Calculated properties

## amorphous In-Ga-Zn oxide (In:Ga:Zn = 1:4:1), O atom (of those within 4 Å) whose 1s level changes most at an O vacancy (charge 0)
LAK ΔSCF on r2SCAN geometries results
remark: not checked against measurements; a learned potential made the glass; some sites may ionize in a larger cell; some sites include a lasting rearrangement of the glass
core-level O 1s binding-energy shift (relative to its element's mean in the defect-free film, mean over the 3 sites where it's bonded to 1 In, 1 Ga and 1 Zn): -0.67 eV

## cleavage of the Si–O bond by aqueous F⁻ in the SiH(GeH$_3$)$_2$-OH cluster model of SiGe, extra explicit waters: 3, etchant: 1 M, mechanism: associative
ωB97M-V/C-PCM//B3LYP-D4 results
remark: this method missed its lab check; the change with temperature is unreliable; rough, as its top isn't a saddle
log10 of the Eyring rate per bond in s⁻¹ (80 °C, 1 mol/L of etchant): -1.4